Ge dangling bond (backed by two Ge and one O) with added O near the interface of GeO2 on Ge(001), 0.8 Å deep in Ge, measured from interface 1 | hybrid DFT (HSE06) (remark: one site in one model; one charge is only metastable; a lower structure may be missing; the passivant also bonds to other atoms; includes a wider rearrangement of the stack; its depth differs with its charge; this method missed its lab check) | (0/-1) charge transition level above the Ge VBM -0.03 eV
interstitial H near the interface of Al2O3 on Ge(001), 0.3 Å into the Ge from interface 2, the lower (001) face of Ge against Al2O3, bonded to 1 O at charge +1, bonded to 1 O at charge -1 | DFT (r2SCAN) (remark: one site in one model; one charge is only metastable; its rebonding leaves an atom further out short of a bond; the H stays a proton, with its electrons on the stack's own atoms; its depth differs with its charge; the same calculation in HSE06 missed its lab check) | (0/-1) charge transition level above the Ge VBM -1.55 eV